[r2SCAN with HSE06 band edges] stannite-type copper zinc germanium selenide, antisite copper on the zinc sublattice (CuZn), at the defect's most favorable μ limit: formation energy with Fermi level in mid gap = 0.11 eV
[r2SCAN+rVV10 with HSE06 band edges] monoclinic Ag2CdGeSeTe3 [Cm], fluorine-on-tellurium substitution (FTe), 4b site (0.12, 0.23, 0.73), under growth conditions most favorable to the defect: formation energy with Fermi level in mid gap = 1.35 eV
[r2SCAN+rVV10 with HSE06 band edges] ThNBr [P4/nmm], interstitial H, in the growth that favours it most: formation energy with Fermi level in mid gap = 1.30 eV
[r2SCAN+rVV10 with HSE06 band edges] SrYAuSe3 [Pnma], Se vacancy, site 4c at 0.24 0.25 0.34, in the growth that favours it most (remark: further charges may be stable): formation energy with Fermi level in mid gap = 1.32 eV